{"compound": "monoclinic Zn3Cd3S2Se4", "space_group": "Pm", "method": "HSE06", "calculated smallest direct gap [eV]": 1.763}
{"compound": "orthorhombic FeC4O4", "space_group": "Ibam", "system": "-2% strain applied along the [100] axis", "method": "r2SCAN+rVV10", "calculated smallest direct gap [eV]": 2.377}
{"compound": "triclinic As4SO7", "space_group": "P-1", "system": "using the P4SO7 cell parameters", "method": "r2SCAN+D3(BJ)", "calculated smallest direct gap [eV]": 3.229}
{"compound": "monoclinic titanium tin platinum sulfide (TiSn2PtS8)", "space_group": "Cm", "method": "HSE06", "calculated smallest direct gap [eV]": 1.102}
{"compound": "ScYAl2N4", "space_group": "Cmmm", "system": "at 6 GPa", "method": "r2SCAN50", "calculated smallest direct gap [eV]": 4.701}
{"compound": "tetragonal Al2Ga3P2Sb3", "space_group": "I-4m2", "method": "SCAN", "calculated smallest direct gap [eV]": 0.407}
{"compound": "tetragonal lead hafnium titanium oxide (Pb2HfTiO6)", "space_group": "P4/mmm", "method": "GGA-PBEsol", "calculated smallest direct gap [eV]": 1.614}
{"compound": "hexagonal indium aluminum sulfide (InAlS3)", "space_group": "P63/mmc", "system": "+2% (10-10) biaxial strain", "method": "HSE06@PBE", "calculated smallest direct gap [eV]": 2.051}
{"compound": "tetragonal cesium rubidium lead bromide (CsRbPb2Br6)", "space_group": "P4/mmm", "method": "DD-RSH-CAM", "remark": "doubtful: the k-points may have missed a band edge, or a crossing of bands", "calculated smallest direct gap [eV]": 2.950}
{"compound": "orthorhombic HgLi2GeS2Se2", "space_group": "Fmm2", "method": "evGW0@r2SCAN", "calculated smallest direct gap [eV]": 2.717}
{"compound": "ScBiO3", "space_group": "Cc", "system": "at 10 GPa", "method": "HSE06", "calculated smallest direct gap [eV]": 3.696}
{"compound": "orthorhombic ordered Si0.5Ge0.5", "space_group": "Pnnm", "method": "r2SCANh", "calculated smallest direct gap [eV]": 1.303}
{"compound": "Ag15P4S16Cl3", "space_group": "I-43d", "system": "-3% biaxial strain in the (110) plane", "method": "vdW-DF2", "calculated smallest direct gap [eV]": 1.607}
{"compound": "cubic Cs2PoI6", "space_group": "Fm-3m", "method": "HSE06", "calculated smallest direct gap [eV]": 2.577}
{"compound": "orthorhombic ordered AlP0.25As0.75", "space_group": "Amm2", "system": "using the Ga4PAs3 cell parameters", "method": "rSCAN", "calculated smallest direct gap [eV]": 1.734}
{"compound": "CuAu-ordered CuInS2", "space_group": "P-4m2", "system": "+1% uniaxial strain along [110], other dimensions held", "experimental value": "unstrained CuInS2 (chalcopyrite, I-42d): band gap 1.53 eV (300 K)", "method": "HSE06", "calculated smallest direct gap [eV]": 1.209, "median energy of the optical transitions [eV]": 6.407, "energy relative to the unstrained cell [meV/atom]": 0.294, "uniaxial stress, positive in tension [GPa]": 0.747}
{"compound": "orthorhombic scandium sesquitelluride", "space_group": "Fddd", "system": "+1% (100) biaxial strain", "method": "HSE06", "calculated smallest direct gap [eV]": 0.719, "energy relative to the unstrained cell [meV/atom]": 1.419, "mean in-plane stress, positive in tension [GPa]": 0.778}
{"compound": "orthorhombic beryllium mercury telluride (BeHg2Te3)", "space_group": "Cmc21", "method": "HSE06", "calculated smallest direct gap [eV]": 1.175, "median energy of the optical transitions [eV]": 3.929}
{"compound": "monoclinic C2H4O2SSe", "space_group": "Pc", "system": "3 GPa", "method": "RS-DDH", "calculated smallest direct gap [eV]": 5.380}
{"compound": "hexagonal TlBa2PCl2", "space_group": "P-6m2", "method": "GW (G₀W₀@PBE)", "calculated smallest direct gap [eV]": 1.443}
{"compound": "tetragonal Al4GaSb2As3", "space_group": "I-4m2", "method": "DSH", "calculated smallest direct gap [eV]": 1.475}
{"compound": "Y4C3", "space_group": "I-43d", "method": "GW (G₀W₀@HSE06)", "calculated smallest direct gap [eV]": 1.101}
{"compound": "tetragonal In2B3N5", "space_group": "I-4m2", "method": "HSE06", "calculated smallest direct gap [eV]": 1.702}
{"compound": "monoclinic ordered GeSe0.25Te0.75", "space_group": "Cm", "system": "-3.6% biaxial strain in (001), no Poisson relaxation", "method": "r²SCAN", "calculated smallest direct gap [eV]": 0.576}
{"compound": "Na2La2BiCl5", "space_group": "I4/mmm", "method": "PBE0", "calculated smallest direct gap [eV]": 1.110}
{"compound": "MgAl2ZrO6", "space_group": "P-3m1", "method": "LDA", "calculated smallest direct gap [eV]": 1.673}
{"compound": "ZrPtSSe3", "space_group": "Pm", "method": "LAK", "calculated smallest direct gap [eV]": 0.918}
{"compound": "Hf2TiSSe5", "space_group": "P3m1", "system": "+1.5% biaxial strain in the (0001) plane", "method": "HSE06+D3", "calculated smallest direct gap [eV]": 0.918, "energy relative to the unstrained cell [meV/atom]": 5.200, "mean in-plane stress, positive in tension [GPa]": 2.208}
{"compound": "monoclinic bismuth diselenide", "space_group": "C2/m", "system": "-1.2% strain applied along the [010] axis", "method": "r2SCAN+D3(BJ)", "calculated smallest direct gap [eV]": 0.991}
{"compound": "triclinic C10H5ClO3", "space_group": "P-1", "system": "6 GPa", "method": "DD-r2SCANH", "calculated smallest direct gap [eV]": 4.825}
{"compound": "BiOCl", "system": "sheet", "method": "HSE06@PBE", "calculated smallest direct gap [eV]": 4.665}
{"compound": "tetragonal YLaO2Te", "space_group": "I4mm", "system": "-2.4% (001) biaxial strain", "method": "HSE06", "calculated smallest direct gap [eV]": 2.995, "hole mass (harmonic mean over directions) [m_e]": 0.431, "energy relative to the unstrained cell [meV/atom]": 14.88, "mean in-plane stress, positive in tension [GPa]": -4.978}